{"formula": "trigonal Bi2CF2", "sg": "P-3m1", "xc": "DFT (PBEsol)", "elastic constant C44 [GPa]": 39.07, "Poisson's ratio (Hill average)": 0.299, "longitudinal speed of sound in a polycrystal [km/s]": 3.410, "transverse speed of sound in a polycrystal [km/s]": 1.824, "elastic Debye temperature [K]": 237.1}
{"formula": "tetragonal Ag2MgS4Sn", "sg": "I-42m", "xc": "PET-OMat-S (machine-learned potential)", "elastic constant C44 [GPa]": 22.45, "Poisson's ratio (Hill average)": 0.356, "longitudinal speed of sound in a polycrystal [km/s]": 4.196, "transverse speed of sound in a polycrystal [km/s]": 1.981, "elastic Debye temperature [K]": 228.8}
{"formula": "tetragonal Ag5Ca4Sr", "sg": "P4/mmm", "xc": "PET-OMat-S (machine-learned potential)", "elastic constant C44 [GPa]": 16.09, "Poisson's ratio (Hill average)": 0.329, "longitudinal speed of sound in a polycrystal [km/s]": 3.271, "transverse speed of sound in a polycrystal [km/s]": 1.652, "elastic Debye temperature [K]": 184.5}
{"formula": "Ta5VAg2", "sg": "P-4m2", "xc": "MACE-MPA-0 (machine-learned potential)", "elastic constant C44 [GPa]": 42.27, "Poisson's ratio (Hill average)": 0.353, "longitudinal speed of sound in a polycrystal [km/s]": 3.904, "transverse speed of sound in a polycrystal [km/s]": 1.860, "elastic Debye temperature [K]": 240.8}
{"formula": "tetragonal AuCuSb2Sr4", "sg": "P4/mmm", "case": "in the unit cell of Sr4CuAuBi2", "xc": "MACE-MPA-0 (machine-learned potential)", "elastic constant C44 [GPa]": 12.45, "Poisson's ratio (Hill average)": 0.234, "longitudinal speed of sound in a polycrystal [km/s]": 2.888, "transverse speed of sound in a polycrystal [km/s]": 1.702, "elastic Debye temperature [K]": 176.8}
{"formula": "LiZnGe", "sg": "P63/mmc", "xc": "PET-OMAD-S (machine-learned potential)", "elastic constant C44 [GPa]": 11.12, "Poisson's ratio (Hill average)": 0.338, "longitudinal speed of sound in a polycrystal [km/s]": 4.094, "transverse speed of sound in a polycrystal [km/s]": 2.026, "elastic Debye temperature [K]": 271.5}
{"formula": "tetragonal La4N5Zr", "sg": "I4/m", "xc": "PET-OMAD-S (machine-learned potential)", "elastic constant C44 [GPa]": 33.28, "Poisson's ratio (Hill average)": 0.391, "longitudinal speed of sound in a polycrystal [km/s]": 5.136, "transverse speed of sound in a polycrystal [km/s]": 2.173, "elastic Debye temperature [K]": 285.9}
{"formula": "rhombohedral Co9Ta2W", "sg": "R3m", "xc": "EAM (force field)", "elastic constant C44 [GPa]": 50.74, "Poisson's ratio (Hill average)": 0.395, "longitudinal speed of sound in a polycrystal [km/s]": 4.762, "transverse speed of sound in a polycrystal [km/s]": 1.983, "elastic Debye temperature [K]": 289.9}
{"formula": "trigonal Ag5Al3", "sg": "P3m1", "xc": "DFT (PBEsol)", "elastic constant C44 [GPa]": 33.47, "Poisson's ratio (Hill average)": 0.357, "longitudinal speed of sound in a polycrystal [km/s]": 4.411, "transverse speed of sound in a polycrystal [km/s]": 2.082, "elastic Debye temperature [K]": 274.7}
{"formula": "rhombohedral SSn4Te3", "sg": "R3m", "case": "in the unit cell of Ge4STe3", "xc": "DFT (r2SCAN)", "elastic constant C44 [GPa]": 69.12, "Poisson's ratio (Hill average)": 0.348, "longitudinal speed of sound in a polycrystal [km/s]": 3.973, "transverse speed of sound in a polycrystal [km/s]": 1.918, "elastic Debye temperature [K]": 215.2}
{"formula": "trigonal Al3Mo2Nb4", "sg": "P-3m1", "xc": "MACE-MPA-0 (machine-learned potential)", "elastic constant C44 [GPa]": 52.80, "Poisson's ratio (Hill average)": 0.399, "longitudinal speed of sound in a polycrystal [km/s]": 5.878, "transverse speed of sound in a polycrystal [km/s]": 2.412, "elastic Debye temperature [K]": 320.1}
{"formula": "tetragonal Hf3Pd5", "sg": "P4/mmm", "xc": "PET-OMAD-S (machine-learned potential)", "elastic constant C44 [GPa]": 55.72, "Poisson's ratio (Hill average)": 0.363, "longitudinal speed of sound in a polycrystal [km/s]": 4.125, "transverse speed of sound in a polycrystal [km/s]": 1.910, "elastic Debye temperature [K]": 250.0}
{"formula": "hexagonal CInMnTi", "sg": "P63mc", "xc": "SevenNet-0 (machine-learned potential)", "elastic constant C44 [GPa]": 45.68, "Poisson's ratio (Hill average)": 0.284, "longitudinal speed of sound in a polycrystal [km/s]": 4.524, "transverse speed of sound in a polycrystal [km/s]": 2.486, "elastic Debye temperature [K]": 348.8}
{"formula": "Li3AcAs2", "sg": "P-3m1", "xc": "SevenNet-l3i5 (machine-learned potential)", "elastic constant C44 [GPa]": 22.98, "Poisson's ratio (Hill average)": 0.296, "longitudinal speed of sound in a polycrystal [km/s]": 3.650, "transverse speed of sound in a polycrystal [km/s]": 1.963, "elastic Debye temperature [K]": 238.0}
{"formula": "hexagonal BaCu2Pt3", "sg": "P6/mmm", "xc": "MACE-MPA-0 (machine-learned potential)", "elastic constant C44 [GPa]": 47.99, "Poisson's ratio (Hill average)": 0.310, "longitudinal speed of sound in a polycrystal [km/s]": 3.794, "transverse speed of sound in a polycrystal [km/s]": 1.991, "elastic Debye temperature [K]": 250.4}
{"formula": "YInS2", "sg": "R-3m", "xc": "PET-MAD-S 1.6 (machine-learned potential)", "elastic constant C44 [GPa]": 23.27, "Poisson's ratio (Hill average)": 0.269, "longitudinal speed of sound in a polycrystal [km/s]": 4.480, "transverse speed of sound in a polycrystal [km/s]": 2.520, "elastic Debye temperature [K]": 282.5}